{"formula": "ScNi4Zn", "sg": "F-43m", "xc": "HISS", "volume [Å³/atom]": 12.4}
{"formula": "MgCdI2", "sg": "P63/mmc", "xc": "vdW-DF3-opt2", "volume [Å³/atom]": 41.0}
{"formula": "Li2InGaSe4", "sg": "I-42m", "xc": "DFT-r2SCAN", "remark": "doubtful", "hole mass (harmonic mean over directions) [m_e]": 0.502}
{"formula": "Na2Al2P2S", "sg": "C2/m", "xc": "PET-OMat-S (machine-learned potential)", "volume [Å³/atom]": 21.9}
{"formula": "hexagonal diamond Si", "sg": "P63/mmc", "case": "+0.5% uniaxial strain along [0001]", "xc": "modified Tersoff (force field)", "lowest optical phonon at the zone centre (negative if imaginary) [cm⁻¹]": 185.6}
{"formula": "Pt2Au", "sg": "I4/mmm", "xc": "DFT (LDA)", "density of states within about 0.2 eV of the Fermi level [states/eV per atom]": 1.233, "mean Fermi velocity [10⁵ m/s]": 3.651}
{"formula": "SrInS2Cl", "sg": "C2/m", "case": "on the lattice of SrBiS2Cl", "xc": "DFT-r2SCAN", "remark": "without LO-TO splitting", "highest zone-center phonon frequency [cm-1]": 295}
{"formula": "Pb5C4Ge", "sg": "I-4m2", "xc": "DFT-r2SCAN", "volume [Å³/atom]": 21.2}
{"formula": "InAl3Sb4", "sg": "Amm2", "xc": "mBJ", "theoretical band gap [eV]": 1.32}
{"formula": "V2PdAgS4", "sg": "P-3m1", "xc": "DFT-PBEsol", "elastic constant C33 [GPa]": 404.0, "elastic constant C44 [GPa]": 23.30, "Poisson's ratio (Hill average)": 0.313, "longitudinal speed of sound in a polycrystal [km/s]": 5.598, "transverse speed of sound in a polycrystal [km/s]": 2.922, "elastic Debye temperature [K]": 388.3}
{"formula": "Pd5Li", "sg": "Cmmm", "xc": "DFT-HSE06", "formation energy [eV/atom]": -0.23}
{"formula": "Nd3PbN", "sg": "Pm-3m", "xc": "DFT-r2SCAN", "density of states within about 0.2 eV of the Fermi level [states/eV per atom]": 2.852, "spin polarisation near the Fermi level [%]": 99.07, "largest spin moment on one atom [μB]": 3.356}